Simulation summary

Within DD-PBE0 on HSE06 geometries, C on Ge's site next to S on Ge's site in diamond-cubic Ge (Fd-3m) (at the measured lattice, charge +1, spin 1/2, about C3v symmetry, nucleus: Ge with 4 Ge at 2.44 to 2.46 Å, 3.52 Å from the atom with the most spin, mean of 3 alike) (remark: the isotropic part lacks core polarization) is found to have an a_iso(⁷³Ge) of -11.1 MHz and a ⁷³Ge anisotropic hf coupling A_aniso (A∥ = A_iso + 2A_aniso) of -2.30 MHz.
As on Ge's site in rutile GeO2 (P42/mnm) (charge 0, spin 1/2, about D2h symmetry, nucleus: Ge with 6 O at 1.88 to 1.91 Å, 3.45 Å from the atom with the most spin, mean of 4 alike) was studied in HSE06 (remark: this charge is never the stable one; the isotropic part lacks core polarization), where its a_iso(⁷³Ge) equals -14.2 MHz and its ⁷³Ge anisotropic hf coupling A_aniso (A∥ = A_iso + 2A_aniso) equals -0.27 MHz.